Calculated properties

We ran r2SCAN meta-GGA on Cu$_{2}$InBSe$_{4}$ (I$\bar{4}$, No. 82) (temperature: 300) and found that its r2SCAN Boltzmann-transport lattice thermal conductivity κ$_{l}$ along the best-conducting direction at room temperature is 3.40 W/mK, its r2SCAN-BTE orientationally averaged lattice thermal conductivity at room temperature in the isotopically pure limit is 3.43 W/mK, its proportion of heat-carrying phonon scattering due to four-phonon interactions in an r2SCAN BTE calculation at room temperature is 10.3 %, its phonon mean free path at 50% cumulative lattice thermal conductivity at room temperature (BTE, r2SCAN) is 72.4 nm, its a-axis lattice thermal conductivity at room temperature (r2SCAN, phonon BTE) is 3.40 W/mK and its component of the lattice thermal conductivity tensor along b at room temperature (DFT-r2SCAN, BTE) is 3.40 W/mK.
When Y$_{4}$N$_{2}$Te$_{3}$ (Pnnm, No. 58) (temperature: 300) is calculated with r2SCAN meta-GGA, the r2SCAN Boltzmann-transport lattice thermal conductivity κ$_{l}$ along the best-conducting direction at room temperature is 3.78 W/mK, the r2SCAN-BTE orientationally averaged lattice thermal conductivity at room temperature in the isotopically pure limit is 2.62 W/mK, the proportion of heat-carrying phonon scattering due to four-phonon interactions in an r2SCAN BTE calculation at room temperature is 4.0 %, the phonon mean free path at 50% cumulative lattice thermal conductivity at room temperature (BTE, r2SCAN) is 22.8 nm, the a-axis lattice thermal conductivity at room temperature (r2SCAN, phonon BTE) is 1.99 W/mK and the component of the lattice thermal conductivity tensor along b at room temperature (DFT-r2SCAN, BTE) is 2.00 W/mK.
We ran r2SCAN+rVV10 on Cu2MoTe4 (I-42m) (temperature: 300) and found that its r2SCAN Boltzmann-transport lattice thermal conductivity κ$_{l}$ along the best-conducting direction at room temperature is 4.85 W/mK, its r2SCAN-BTE orientationally averaged lattice thermal conductivity at room temperature in the isotopically pure limit is 3.74 W/mK, its proportion of heat-carrying phonon scattering due to four-phonon interactions in an r2SCAN BTE calculation at room temperature is 8.8 %, its phonon mean free path at 50% cumulative lattice thermal conductivity at room temperature (BTE, r2SCAN) is 54.2 nm, its a-axis lattice thermal conductivity at room temperature (r2SCAN, phonon BTE) is 4.85 W/mK and its component of the lattice thermal conductivity tensor along b at room temperature (DFT-r2SCAN, BTE) is 4.85 W/mK.
When Ca$_{5}$Sn$_{2}$As$_{6}$ (Pbam, No. 55) (temperature: 300) is calculated with r2SCAN meta-GGA, the r2SCAN Boltzmann-transport lattice thermal conductivity κ$_{l}$ along the best-conducting direction at room temperature is 2.04 W/mK, the r2SCAN-BTE orientationally averaged lattice thermal conductivity at room temperature in the isotopically pure limit is 1.28 W/mK, the proportion of heat-carrying phonon scattering due to four-phonon interactions in an r2SCAN BTE calculation at room temperature is 8.0 %, the phonon mean free path at 50% cumulative lattice thermal conductivity at room temperature (BTE, r2SCAN) is 11.1 nm, the a-axis lattice thermal conductivity at room temperature (r2SCAN, phonon BTE) is 0.93 W/mK and the component of the lattice thermal conductivity tensor along b at room temperature (DFT-r2SCAN, BTE) is 0.85 W/mK.
We ran r2SCAN meta-GGA on K$_{2}$MgSn (P2$_{1}$/m, No. 11) (temperature: 300) and found that its r2SCAN Boltzmann-transport lattice thermal conductivity κ$_{l}$ along the best-conducting direction at room temperature is 1.53 W/mK, its r2SCAN-BTE orientationally averaged lattice thermal conductivity at room temperature in the isotopically pure limit is 0.92 W/mK, its proportion of heat-carrying phonon scattering due to four-phonon interactions in an r2SCAN BTE calculation at room temperature is 12.0 %, its phonon mean free path at 50% cumulative lattice thermal conductivity at room temperature (BTE, r2SCAN) is 9.8 nm, its a-axis lattice thermal conductivity at room temperature (r2SCAN, phonon BTE) is 0.56 W/mK and its component of the lattice thermal conductivity tensor along b at room temperature (DFT-r2SCAN, BTE) is 1.53 W/mK.
When SrGe (P2$_{1}$2$_{1}$2$_{1}$, No. 19) (temperature: 300) is calculated with r2SCAN meta-GGA, the r2SCAN Boltzmann-transport lattice thermal conductivity κ$_{l}$ along the best-conducting direction at room temperature is 2.03 W/mK, the r2SCAN-BTE orientationally averaged lattice thermal conductivity at room temperature in the isotopically pure limit is 1.66 W/mK, the proportion of heat-carrying phonon scattering due to four-phonon interactions in an r2SCAN BTE calculation at room temperature is 5.8 %, the phonon mean free path at 50% cumulative lattice thermal conductivity at room temperature (BTE, r2SCAN) is 19.4 nm, the a-axis lattice thermal conductivity at room temperature (r2SCAN, phonon BTE) is 1.16 W/mK and the component of the lattice thermal conductivity tensor along b at room temperature (DFT-r2SCAN, BTE) is 2.03 W/mK.
When rock-salt SrSe (Fm-3m) (temperature: 300) is calculated with r2SCAN+rVV10, the r2SCAN Boltzmann-transport lattice thermal conductivity κ$_{l}$ along the best-conducting direction at room temperature is 17.72 W/mK, the r2SCAN-BTE orientationally averaged lattice thermal conductivity at room temperature in the isotopically pure limit is 19.08 W/mK, the proportion of heat-carrying phonon scattering due to four-phonon interactions in an r2SCAN BTE calculation at room temperature is 19.7 %, the phonon mean free path at 50% cumulative lattice thermal conductivity at room temperature (BTE, r2SCAN) is 45.8 nm, the a-axis lattice thermal conductivity at room temperature (r2SCAN, phonon BTE) is 17.72 W/mK and the component of the lattice thermal conductivity tensor along b at room temperature (DFT-r2SCAN, BTE) is 17.72 W/mK.